{"formula": "tetragonal CrN", "sg": "I4/mmm", "xc": "r²SCAN", "D(E) averaged from about 0.4 eV below to about 0.4 eV above E_F [states/eV per atom]": 0.139, "maximum local spin moment [Bohr magnetons]": 2.656, "expt.": "CrN (phase not stated): ordered moment 2.36 μB (for Cr, 4.2 K, low-temperature distorted phase, neutron diffraction)"}
{"formula": "tetragonal RhZr2Mg", "sg": "P4mm", "case": "uniaxial [110] strain of +1.5%", "xc": "HSE06", "lowest optical-branch frequency at the BZ center (negative for an imaginary mode) [cm-1]": 124.0}
{"formula": "rhombohedral Ga3Sc5N8", "sg": "R-3m", "xc": "r²SCAN", "harmonic mean of the directional hole effective masses [m_0]": 0.674}
{"formula": "Sc2InAlC", "sg": "P4/mmm", "xc": "GGA-PBEsol", "second-order elastic constant C33 [GPa]": 203.9, "second-order elastic constant C44 [GPa]": 98.58, "directionally averaged bare plasma frequency [eV]": 2.228, "basal-plane Drude plasma energy ħω_p [eV]": 2.241, "ħω_p,c [eV]": 2.201, "ρ × λ (directional average) [10⁻¹⁶ Ω m²]": 50.65}